Computed values

compound & space group & theory & remark & result \\
\hline
Sn$_{4}$Au$_{4}$Ba & C2/m, monoclinic & r²SCAN & - & unscreened Drude plasma energy 4.30 eV; minimum unscreened plasma energy over polarizations 3.33 eV; lowest plasmon energy 10.91 eV; localised surface plasmon Q factor (−ε$_{1}$/ε$_{2}$) for 633 nm light 0.49; solar absorptance at zero transmittance 35 %; T$_{vis}$ of a 10 nm film 27 % \\
LaCaGe$_{2}$ & Amm2, orthorhombic & r²SCAN & - & elastic stiffness C44 34.3 GPa; elastic stiffness C55 31.0 GPa; elastic stiffness C66 57.6 GPa \\
Pt$_{2}$CsB$_{2}$ & C2/m, monoclinic & r²SCAN & - & real part ε$_{1}$ of the complex permittivity for 633 nm light 5.8; imaginary permittivity ε″ at 633 nm 0.77 \\
MnZn$_{2}$Cl$_{6}$ & C2/c, monoclinic & r²SCAN+U+rVV10 & - & energy offset ΔE to the next same-spin valence band 0.00 eV \\
Pt$_{12}$FeMg$_{3}$ & P4/mmm, tetragonal & r²SCAN & - & average volume per atom 15.0 Å³/atom \\
Pd2GaBi & Pmmn & r²SCAN & - & average volume per atom 19.3 Å³/atom \\
ReRa$_{2}$F$_{8}$ & C2/m, monoclinic & r²SCAN shifted to the HSE06 gap & - & static refractive index n(0) 1.52; ε$_{∞}$ 2.31; real part of the complex refractive index at 589 nm 1.53; long-wavelength refractive-index anisotropy 0.028; birefringence (λ = 589 nm) 0.029; reciprocal dispersive power 75 \\
AuCo$_{2}$Y$_{6}$ & Immm, orthorhombic & r²SCAN & - & electronic density of states N(E$_{F}$) with SO coupling 0.87 per eV per atom \\
Ga$_{6}$Nd & P4/nbm, tetragonal & r²SCAN & - & spectral reflectance R(λ) at 450 nm 63 %; spectral reflectance R(λ) at 550 nm 62 %; spectral reflectance R(λ) at 633 nm 64 %; spectral reflectance R(λ) at 650 nm 64 % \\
Hf3NiRh2Al3 & P-62m & r²SCAN & - & reflectance dip wavelength 600 nm; reflectivity at the bottom of the spectral dip 50 % \\
RePO$_{5}$ & C2/c, monoclinic & r²SCAN & - & Pugh ratio (K/G) 1.57; speed of longitudinal sound waves 5.38 km s⁻¹; v$_{t}$ 3.16 km s⁻¹; mean sound velocity v$_{m}$ 3.50 km s⁻¹; Θ$_{D}$ 426 K; κ$_{min}$ 1.1 W m⁻¹ K⁻¹ \\
Ba$_{2}$OF$_{2}$ & Ibam, orthorhombic & r²SCAN & - & mean atoms-in-molecules (AIM) charge on Ba 1.59 e; mean atoms-in-molecules (AIM) charge on O -1.43 e; mean atoms-in-molecules (AIM) charge on F -0.87 e \\
Fe$_{2}$Sr$_{3}$O$_{5}$ & Cmmm, orthorhombic & r²SCAN+U & - & energy offset ΔE to the next same-spin valence band 0.15 eV \\
Au$_{2}$EuCl$_{8}$ & I422, tetragonal & r²SCAN+rVV10 & - & resistivity–mean free path product along the worst axis 147 ×10⁻¹⁶ Ω m² \\
C$_{12}$H$_{12}$DyNaO$_{12}$ & C222$_{1}$, orthorhombic & r²SCAN+rVV10 & - & O 2p PDOS per atom integrated over occupied states 4.8; oxygen 2p band centre (filled states only, valence band top at zero) -3.45 eV \\
Rh$_{3}$GdSi$_{2}$ & P6/mmm, hexagonal & r²SCAN & - & net magnetic moment μ 1.18 μ_B/atom \\
TaLi$_{5}$O$_{5}$ & C2/m, monoclinic & GW (G0W0@r²SCAN) & - & calculated band gap 6.38 eV \\
CdCaBaCl$_{6}$ & P$\bar{3}$1c, trigonal & HSE06 & - & calculated band gap 5.92 eV \\
ZnRu$_{6}$Nb$_{5}$ & Cmmm, orthorhombic & r²SCAN & - & optical absorption per unit volume of a small spherical particle in water between 400 and 700 nm 7.0 μm²/μm³; optical absorption per unit volume of a small spherical particle in water between 700 and 1350 nm 3.6 μm²/μm³ \\
Er$_{2}$LaK$_{3}$Se$_{6}$ & C2/m, monoclinic & r²SCAN+rVV10 & - & E(VB) − E(VB−1) 0.00 eV \\
NdP$_{5}$ & P2$_{1}$/m, monoclinic & r²SCAN & - & Pugh ratio (K/G) 1.70; speed of longitudinal sound waves 5.52 km s⁻¹; v$_{t}$ 3.17 km s⁻¹; mean sound velocity v$_{m}$ 3.52 km s⁻¹; Θ$_{D}$ 376 K; κ$_{min}$ 0.85 W m⁻¹ K⁻¹ \\
In3GaSn2 & Cmmm & r²SCAN & metallic, and in good metals electrons carry most of the heat & Pugh ratio (K/G) 4.84; speed of longitudinal sound waves 2.86 km s⁻¹; v$_{t}$ 1.15 km s⁻¹; mean sound velocity v$_{m}$ 1.30 km s⁻¹; Θ$_{D}$ 130 K; κ$_{min}$ 0.32 W m⁻¹ K⁻¹ \\
CaBa$_{2}$P$_{2}$ & P2$_{1}$/c, monoclinic & r²SCAN+rVV10 & - & density of states effective mass for electrons 2.0 mₑ; effective density of states in the conduction band at room temperature 7.2e+19 cm⁻³; energy separation to the next conduction band 0.14 eV; valence-band hole effective mass 3.4 mₑ; hole density-of-states effective mass 4.4 mₑ; N$_{V}$ (300 K) 2.3e+20 cm⁻³ \\
AlPtNb$_{2}$ & P4/mmm, tetragonal & r²SCAN & - & average volume per atom 16.3 Å³/atom \\
WTa$_{3}$ & Immm, orthorhombic & r²SCAN & - & ħω_p 6.75 eV; Fermi velocity v$_{F}$ (rms) 5.96 ×10⁵ m/s; ρλ 6.79 ×10⁻¹⁶ Ω m²; minimum plasma frequency 5.45 eV; largest principal value of ω$_{p}$ 7.86 eV; resistivity–mean free path product along the best axis 4.89 ×10⁻¹⁶ Ω m² \\
AcH2F6 & C2/m & r²SCAN & - & electric field gradient (EFG) V$_{zz}$ at actinium nuclei -12.5 ×10²¹ V/m²; Ac quadrupolar asymmetry parameter η$_{Q}$ 0.76; electric field gradient (EFG) V$_{zz}$ at hydrogen nuclei 1.56 ×10²¹ V/m²; H quadrupolar asymmetry parameter η$_{Q}$ 0.01; absolute value of the nuclear quadrupole coupling constant of hydrogen 0.108 MHz; highest H NQR frequency 0.081 MHz \\
SnGa$_{2}$Ta$_{5}$ & I4/mcm, tetragonal & r²SCAN & - & mean Ta Bader volume 17.1 Å3; mean Ga Bader volume 16.2 Å3; mean Sn Bader volume 21.6 Å3 \\
Co$_{6}$ScGe$_{4}$Si$_{2}$ & P6/mmm, hexagonal & r²SCAN & - & CIE L* 69; CIELAB a* (+ red, − green) 1; CIELAB b* (+ yellow, − blue) -11; chroma C* 11 \\
GaFe$_{3}$N & R$\bar{3}$m, rhombohedral & r²SCAN & - & reflectance dip wavelength 520 nm; reflectivity at the bottom of the spectral dip 43 % \\
Zr$_{8}$C$_{2}$N & C2/m, monoclinic & r²SCAN & - & crystallographic density D$_{x}$ 6.35 g/cm³ \\
NiCa$_{2}$H$_{6}$ & Fm$\bar{3}$m, cubic & r²SCAN & - & Ni–H nearest-neighbor distance 1.64 Å; Ca–H nearest-neighbor distance 2.48 Å \\
Pb$_{2}$UO$_{11}$Te$_{3}$ & P2$_{1}$/c, monoclinic & r²SCAN shifted to the HSE06 gap & - & static refractive index n(0) 2.11; ε$_{∞}$ 4.47; real part of the complex refractive index at 589 nm 2.18; long-wavelength refractive-index anisotropy 0.060; birefringence (λ = 589 nm) 0.050; reciprocal dispersive power 22 \\